{"formula": "Cs2Ta3Cl9", "sg": "C2/m", "xc": "r2SCAN+rVV10", "nearest neighbours (Ta–Cl) [Å]": 2.46, "nearest neighbours (Cs–Cl) [Å]": 3.33}